HSE predicts that the (10-10) surface of Pd6InBi2 (P-62m) (19.5 Å film) has a density of states within about 0.2 eV of the Fermi level of 0.248 states/eV per atom. HSE gives a (110) slab of Co$_2$ZrY (P4/mmm) (4.5 Å thick) (remark: doubtful) a density of states within about 0.2 eV of the Fermi level of 0.417 states/eV per atom. HSE predicts that the (100) surface of ThCr2Si2-type RbCo2Se2 (I4/mmm) (7.6 Å film) has a density of states within about 0.2 eV of the Fermi level of 0.067 states/eV per atom, a spin polarisation near the Fermi level of -99.83 % and a largest spin moment on one atom of 2.376 μB. r2SCAN+SOC gives a (10$\bar{1}$0) slab of Ag$_6$LaBa$_2$ (P6/mmm) (7.2 Å thick) (remark: doubtful) a density of states within about 0.2 eV of the Fermi level of 0.661 states/eV per atom. HISS predicts that Ru$_7$Mo (P$\bar{6}$m2) has a density of states within about 0.2 eV of the Fermi level of 0.668 states/eV per atom. MS-B86bl predicts that a (110) slab of ZrHfCSi (P4/mmm) (7.5 Å thick) has a density of states within about 0.2 eV of the Fermi level of 0.265 states/eV per atom. GGA-PBEsol gives Ti3InAl2 (P4/mmm) a density of states within about 0.2 eV of the Fermi level of 0.867 states/eV per atom. SG4 predicts that a (101) slab of Zn$_4$AgPd$_5$ (P4/mmm) (11.4 Å thick) has a density of states within about 0.2 eV of the Fermi level of 0.304 states/eV per atom. r2SCAN+SOC gives La$_3$CSb (P6$_3$/mmc) a density of states within about 0.2 eV of the Fermi level of 0.957 states/eV per atom. r2SCAN+SOC predicts that the (100) surface of LaMn2SiN (Cmcm) (3.8 Å film) (remark: not the ground state) has a density of states within about 0.2 eV of the Fermi level of 0.686 states/eV per atom, a largest spin moment on one atom of 2.901 μB and a largest orbital moment on one atom, in size of 0.011 μB. HSE gives a (010) slab of RuTi$_3$ (Immm) (4.4 Å thick) a density of states within about 0.2 eV of the Fermi level of 1.037 states/eV per atom. HSE predicts that the (10-10) surface of SrPtZn (P-62m) (12.5 Å film) has a density of states within about 0.2 eV of the Fermi level of 0.271 states/eV per atom.